DFT results

r²SCAN gives AlOsO₄ (aluminum osmium oxide) (space group #12) a density of 7.94 g/cm³, an energy above competing phases of -5 meV/atom and a cohesive energy of 5.86 eV/atom.

r2SCAN+U+rVV10 gives Sn₃VO₅ (tin vanadium oxide) (space group #59) an energy of formation of -1.58 eV per atom.

r²SCAN predicts that Ba₂MnAlN₃ (barium manganese aluminum nitride) (space group #2) has an energy of formation of -0.91 eV per atom.

r²SCAN gives Ti₆MnGe (titanium manganese germanide) (space group #115) (remark: the magnetic order is undecided) a largest atomic moment of 3.44 μB, a magnetisation of 0.17 T, a size of the spin polarisation at Fermi level of 4 % and a lead of parallel spins over the best other order of 3 meV per magnetic atom.